r2SCAN gives the (210) half-Heusler LiInSn surface (F4̄3m) a work function Φ of 3.88 eV.

HSE06 predicts that rhombohedral Bi₂Cd₃OF₁₀ (R3̄m) has a calculated min. direct gap of 4.02 eV.

r2SCAN+rVV10 predicts that IrF3 (Im-3) has a calculated min. direct gap of 1.45 eV.

r2SCAN gives LaGe (Cmcm) a ΔEf of -0.93 eV per atom.

HSE06 gives tetragonal ZnBeSe₂ (I4̄2d) a ΔEf of -0.89 eV per atom.

When VO (face-centred cubic, Fm-3m) is measured, the formation enthalpy is -431.8 kJ/mol (298 K). r2SCAN gives rhombohedral VO (R3̄) a ΔEf of -2.24 eV per atom.

r2SCAN predicts that the (112̄0) hexagonal BaPt₂Au₃ surface (P6/mmm) has a work function Φ of 4.26 eV.

LAK gives tetragonal Sc₂TiN₃ (P4/nmm) a magnetization M of 0.00 μ_B/atom.